Simulation summary

low quartz (SiO2), magnesium–germanium complex (Mg_{Si}–Ge_{Si}), lowest-energy configuration for each charge state
functional: HSE06
remark: depends on the cell's size; its two charges lie on unlike sites or axes; not checked against measurements
pressure coefficient of the transition level's height above the valence band (0/-1): -88 meV/GPa
pressure coefficient of the transition level's depth below the conduction band (0/-1): 193 meV/GPa

rhombohedral LaAlO3 (R-3c), F on O's site next to Mg on Al's site, in its lowest form at each charge
functional: DD-r²SCAN
remark: rough, as the host's stress is far from linear; not checked against measurements
pressure coefficient of the transition level's height above the valence band (+1/0): -5 meV/GPa
pressure coefficient of the transition level's depth below the conduction band (+1/0): -3 meV/GPa